Computed values

Li4Ni3Ti3Sn2O16 (space group #1) by r2SCAN+U -> per-atom electron population of the occupied Ni(3d) states 8.1, DOS-weighted average of E − E_VBM over occupied Ni 3d states -3.23 eV, per-atom electron population of the occupied Ti(3d) states 1.9, DOS-weighted average of E − E_VBM over occupied Ti 3d states -3.91 eV, per-atom electron population of the occupied Sn(5s) states 0.6, DOS-weighted average of E − E_VBM over occupied Sn 5s states -6.93 eV
Ti2Mn12P7 (space group #174) by r²SCAN -> largest magnetic moment from the spin density integrated over an atomic sphere 3.35 μ_B